[r²SCAN] In4Al2AsSb5 (P3m1): unit-cell edge length a = 4.496 Å, c-axis lattice parameter = 22.00 Å, density = 5.161 g/cm3, average nearest-neighbor distance = 2.707 Å, shortest As–neighbor distance in the first coordination shell = 2.643 Å, longest As bond length in the first coordination shell = 2.714 Å